DFT results

* orthorhombic antipolar Hf0.5Zr0.5O2 (space group No. 61, Pbca) containing tin on 6.25% of its cation sites, epitaxial constraint: polar phase (001), biaxial strain +2%, orientation of lowest energy for this phase, 1 SQS, Hf15Zr15Sn2O64: r2SCAN+rVV10 mean Bader charge of Sn 2.58 e, mean Bader charge of Hf 2.73 e, mean Bader charge of Zr 2.69 e, mean Bader charge of O -1.35 e